At the harmonic transition-state theory on r2SCAN+rVV10//rev-vdW-DF2 level, the reaction Al(CH3)2Cl2* + Rh(PF3)2* → Rh(CH3)(PF3)2* + Al(CH3)Cl2* on Al/Rh-terminated RhAl(110) (remark: the same calculation in rev-vdW-DF2 missed its lab check on barriers) shows a log10 of the forward rate constant in s⁻¹ (200 °C, per site at unit coverages) of -4.3, a log10 of the forward rate constant in s⁻¹ (300 °C, per site at unit coverages) of -1.3, a log10 of the forward rate constant in s⁻¹ (400 °C, per site at unit coverages) of 0.7 and a log10 of the backward rate constant in s⁻¹ (300 °C, per site at unit coverages) of -0.4. According to harmonic transition-state theory on r2SCAN+rVV10//rev-vdW-DF2, the decomposition of adsorbed MoOBr4 to adsorbed MoBr4 and adsorbed O on the silicon-terminated (10-11) face of hexagonal MoSi2 (remark: the same calculation in rev-vdW-DF2 missed its lab check on barriers; the surface itself rearranges; only an estimate, as no saddle converged; further bonds break past the saddle) has a log10 of the forward rate constant in s⁻¹ (200 °C) of 6.9, a log10 of the forward rate constant in s⁻¹ (300 °C) of 8.0, a log10 of the forward rate constant in s⁻¹ (400 °C) of 8.7 and a log10 of the backward rate constant in s⁻¹ (300 °C, per site at unit coverages) of 2.4. At the harmonic transition-state theory on RPBE//rev-vdW-DF2 level, the reaction C2H4* → 2 CH2* on Si/Ti-terminated C54-TiSi2(131) (axes a < b < c) shows a log10 of the forward rate constant in s⁻¹ (200 °C) of -1.8, a log10 of the forward rate constant in s⁻¹ (300 °C) of 0.9, a log10 of the forward rate constant in s⁻¹ (400 °C) of 2.8, a log10 of the backward rate constant in s⁻¹ (300 °C, per site at unit coverages) of -1.5 and a log10 of the reaction probability per collision from the gas (300 °C) of -11.2. At the harmonic transition-state theory on optB88-vdW//rev-vdW-DF2 level, the reaction RhCp(CO)2* → Rh(cyclo[CCHCHCHCH])(CO)2* + H* on Rh(111) precovered with 5.1 H per nm² (1.57 nm² cell) (remark: the same calculation in rev-vdW-DF2 missed its lab check on clean surfaces' barriers; may be too fast, as any rise to the separated fragments isn't counted) shows a log10 of the forward rate constant in s⁻¹ (200 °C) of 5.6, a log10 of the forward rate constant in s⁻¹ (300 °C) of 6.8, a log10 of the forward rate constant in s⁻¹ (400 °C) of 7.6 and a log10 of the reaction probability per collision from the gas (300 °C, if the layer doesn't block it) of 0.0. At the harmonic transition-state theory on r2SCAN+rVV10//rev-vdW-DF2 level, the reaction CH3CH2OH* + F* → CH3CH2O* + HF* on Ir(111) precovered with 11.6 F per nm² (1.03 nm² cell) (remark: the same calculation in rev-vdW-DF2 missed its lab check on clean surfaces' barriers; only an estimate, as no saddle converged; may be too fast, as any rise to the separated fragments isn't counted) shows a log10 of the forward rate constant in s⁻¹ (200 °C, per site at unit coverages) of 10.6, a log10 of the forward rate constant in s⁻¹ (300 °C, per site at unit coverages) of 11.0 and a log10 of the forward rate constant in s⁻¹ (400 °C, per site at unit coverages) of 11.4. According to harmonic transition-state theory on optB88-vdW//rev-vdW-DF2, the reaction Ta(N(CH3)2)(NH)* → Ta(HN(CH3)2)N* on N-terminated ε-TaN(10-11) (remark: the same calculation in rev-vdW-DF2 missed its lab check on barriers) has a log10 of the forward rate constant in s⁻¹ (200 °C) of -3.9, a log10 of the forward rate constant in s⁻¹ (300 °C) of -0.8, a log10 of the forward rate constant in s⁻¹ (400 °C) of 1.5 and a log10 of the backward rate constant in s⁻¹ (300 °C) of 2.8. According to harmonic transition-state theory on optB88-vdW//rev-vdW-DF2, the conversion of surface-bound RuF5 and AlH3 into surface-bound AlH3F and RuF4 on Ru(0001) (remark: the same calculation in rev-vdW-DF2 missed its lab check on barriers) has a log10 of the forward rate constant in s⁻¹ (200 °C, per site at unit coverages) of 10.8, a log10 of the forward rate constant in s⁻¹ (300 °C, per site at unit coverages) of 11.2, a log10 of the forward rate constant in s⁻¹ (400 °C, per site at unit coverages) of 11.4 and a log10 of the backward rate constant in s⁻¹ (300 °C, per site at unit coverages) of -9.2. According to harmonic transition-state theory on optB88-vdW//rev-vdW-DF2, the reaction CH3CC* → CH2CC* + H* on Al/Ni-terminated NiAl(110) (remark: the same calculation in rev-vdW-DF2 missed its lab check on barriers) has a log10 of the forward rate constant in s⁻¹ (200 °C) of -1.2, a log10 of the forward rate constant in s⁻¹ (300 °C) of 1.1, a log10 of the forward rate constant in s⁻¹ (400 °C) of 2.8 and a log10 of the backward rate constant in s⁻¹ (300 °C, per site at unit coverages) of 5.9. According to harmonic transition-state theory on optB88-vdW//rev-vdW-DF2, the reaction SiH(CH3)3* → Si(CH3)3* + H* on Cu(111) (remark: the same calculation in rev-vdW-DF2 missed its lab check on barriers) has a log10 of the forward rate constant in s⁻¹ (200 °C) of 8.7, a log10 of the forward rate constant in s⁻¹ (300 °C) of 9.3, a log10 of the forward rate constant in s⁻¹ (400 °C) of 9.7, a log10 of the backward rate constant in s⁻¹ (300 °C, per site at unit coverages) of 9.6 and a log10 of the reaction probability per collision from the gas (300 °C) of -0.9. At the harmonic transition-state theory on rev-vdW-DF2 level, the reaction Al(CH3)2* + IrCl(CO)3* → Al(CH3)2Cl* + Ir(CO)3* on Al/Ir-terminated IrAl(110) (remark: this method missed its lab check on barriers) shows a log10 of the forward rate constant in s⁻¹ (200 °C, per site at unit coverages) of 9.2, a log10 of the forward rate constant in s⁻¹ (300 °C, per site at unit coverages) of 9.9, a log10 of the forward rate constant in s⁻¹ (400 °C, per site at unit coverages) of 10.4 and a log10 of the backward rate constant in s⁻¹ (300 °C, per site at unit coverages) of 2.2. According to harmonic transition-state theory on rev-vdW-DF2, the reaction Mo(C6H6)* + O* → Mo(cyclo[CCHCHCHCHCH])* + OH* on Mo(111) (remark: this method missed its lab check on barriers) has a log10 of the forward rate constant in s⁻¹ (200 °C, per site at unit coverages) of 0.8, a log10 of the forward rate constant in s⁻¹ (300 °C, per site at unit coverages) of 2.8, a log10 of the forward rate constant in s⁻¹ (400 °C, per site at unit coverages) of 4.2 and a log10 of the backward rate constant in s⁻¹ (300 °C, per site at unit coverages) of 6.7. According to harmonic transition-state theory on RPBE//rev-vdW-DF2, CH* → C* + H* on Al/Co-terminated CoAl(110) has a log10 of the forward rate constant in s⁻¹ (200 °C) of 1.8, a log10 of the forward rate constant in s⁻¹ (300 °C) of 3.8 and a log10 of the forward rate constant in s⁻¹ (400 °C) of 5.2. At the harmonic transition-state theory on r2SCAN+rVV10//rev-vdW-DF2 level, the reaction TiCpCl3* + H* → TiCpCl2* + HCl* on Al-terminated γ-TiAl(110) (remark: the same calculation in rev-vdW-DF2 missed its lab check on barriers; the energy of spin polarization is rev-vdW-DF2's; probably too high; only an estimate, as no saddle converged; the slab's lower magnetic state isn't used) shows a log10 of the forward rate constant in s⁻¹ (200 °C, per site at unit coverages) of 4.5, a log10 of the forward rate constant in s⁻¹ (300 °C, per site at unit coverages) of 6.2, a log10 of the forward rate constant in s⁻¹ (400 °C, per site at unit coverages) of 7.4 and a log10 of the backward rate constant in s⁻¹ (300 °C, per site at unit coverages) of 13.1. At the harmonic transition-state theory on optB88-vdW//rev-vdW-DF2 level, cleavage of Ni(PF3)4* into Ni(PF3)3* and PF3* on δ-Ni2Si(100) terminated by Ni (axis convention b < a < c) (remark: the same calculation in rev-vdW-DF2 missed its lab check on barriers; the barrier may be too low, as DFT didn't follow the whole path; no saddle, as the path falls straight to the products; a reactant or product has no intact minimum) shows a log10 of the forward rate constant in s⁻¹ (200 °C) of 11.0, a log10 of the forward rate constant in s⁻¹ (300 °C) of 11.0, a log10 of the forward rate constant in s⁻¹ (400 °C) of 11.1 and a log10 of the reaction probability per collision from the gas (300 °C) of -0.5. According to harmonic transition-state theory on rev-vdW-DF2, the reaction cyclo[CH(Si)CHCHCHCH]* → (Cp)* + Si* on Si-terminated NbSi2(10-12) (remark: this method missed its lab check on barriers; the barrier may be too low, as DFT didn't follow the whole path) has a log10 of the forward rate constant in s⁻¹ (200 °C) of 3.3, a log10 of the forward rate constant in s⁻¹ (300 °C) of 5.2, a log10 of the forward rate constant in s⁻¹ (400 °C) of 6.5 and a log10 of the backward rate constant in s⁻¹ (300 °C, per site at unit coverages) of 6.3. At the harmonic transition-state theory on r2SCAN+rVV10//rev-vdW-DF2 level, the reaction Mo(NH2)Cl3* → Mo(HCl)(NH)Cl2* on Mo/N-terminated β-Mo2N(001) (remark: the same calculation in rev-vdW-DF2 missed its lab check on barriers; may include the slab's own magnetism) shows a log10 of the forward rate constant in s⁻¹ (200 °C) of -16.7, a log10 of the forward rate constant in s⁻¹ (300 °C) of -11.2, a log10 of the forward rate constant in s⁻¹ (400 °C) of -7.4 and a log10 of the backward rate constant in s⁻¹ (300 °C) of 9.3. At the harmonic transition-state theory on optB88-vdW//rev-vdW-DF2 level, the reaction CHNH* → CH* + NH* on Si-terminated TaSi2(10-12) (remark: the same calculation in rev-vdW-DF2 missed its lab check on barriers) shows a log10 of the forward rate constant in s⁻¹ (200 °C) of 8.5, a log10 of the forward rate constant in s⁻¹ (300 °C) of 9.3 and a log10 of the forward rate constant in s⁻¹ (400 °C) of 9.9. According to harmonic transition-state theory on RPBE//rev-vdW-DF2, the conversion of adsorbed Ti(NH2)Br4 to adsorbed Ti(HBr)(NH)Br3 on the N/Ti-terminated TiN(100) surface has a log10 of the forward rate constant in s⁻¹ (200 °C) of 2.0, a log10 of the forward rate constant in s⁻¹ (300 °C) of 4.1, a log10 of the forward rate constant in s⁻¹ (400 °C) of 5.6 and a log10 of the backward rate constant in s⁻¹ (300 °C) of 11.7. According to harmonic transition-state theory on r2SCAN+rVV10//rev-vdW-DF2, Al(C2H5)* → Al* + C2H5* on the Al/Sc-terminated Al3Sc(111) surface (remark: the same calculation in rev-vdW-DF2 missed its lab check on barriers) has a log10 of the forward rate constant in s⁻¹ (200 °C) of -0.3, a log10 of the forward rate constant in s⁻¹ (300 °C) of 2.0, a log10 of the forward rate constant in s⁻¹ (400 °C) of 3.7 and a log10 of the backward rate constant in s⁻¹ (300 °C, per site at unit coverages) of 4.5. According to harmonic transition-state theory on RPBE//rev-vdW-DF2, the reaction N2* → 2 N* on Si-terminated MnP-type RhSi(011) (axes b < a < c) (remark: a much lower path may exist) has a log10 of the forward rate constant in s⁻¹ (200 °C) of -28.0, a log10 of the forward rate constant in s⁻¹ (300 °C) of -21.5, a log10 of the forward rate constant in s⁻¹ (400 °C) of -17.0, a log10 of the backward rate constant in s⁻¹ (300 °C, per site at unit coverages) of -0.8 and a log10 of the reaction probability per collision from the gas (300 °C) of -35.2. According to harmonic transition-state theory on RPBE//rev-vdW-DF2, the dissociation of adsorbed Mo(CH3NCH2) into adsorbed Mo and adsorbed CH3NCH2 on the Si-terminated Mo3Si(110) surface has a log10 of the forward rate constant in s⁻¹ (200 °C) of 0.6, a log10 of the forward rate constant in s⁻¹ (300 °C) of 2.8, a log10 of the forward rate constant in s⁻¹ (400 °C) of 4.2 and a log10 of the backward rate constant in s⁻¹ (300 °C, per site at unit coverages) of 8.1. At the harmonic transition-state theory on RPBE//rev-vdW-DF2 level, the reaction Ni(CH3CH(CH3)NCHCHNC(CH3)CH3)* → Ni* + CH3CH(CH3)NCHCHNC(CH3)CH3* on Ni/Si-terminated NiSi(111) (remark: the saddle has no imaginary mode on a rigid slab; the barrier may be far too high, as the path may not begin at the reactant's lowest pose) shows a log10 of the forward rate constant in s⁻¹ (200 °C) of 8.5, a log10 of the forward rate constant in s⁻¹ (300 °C) of 9.3 and a log10 of the forward rate constant in s⁻¹ (400 °C) of 9.8. According to harmonic transition-state theory on r2SCAN+rVV10//rev-vdW-DF2, splitting of chemisorbed AlCl3I into adsorbed AlCl3 and an iodine adatom on Al-terminated Al3Ta(110) (remark: the same calculation in rev-vdW-DF2 missed its lab check on barriers) has a log10 of the forward rate constant in s⁻¹ (200 °C) of 6.3, a log10 of the forward rate constant in s⁻¹ (300 °C) of 7.4, a log10 of the forward rate constant in s⁻¹ (400 °C) of 8.1 and a log10 of the backward rate constant in s⁻¹ (300 °C, per site at unit coverages) of -1.8.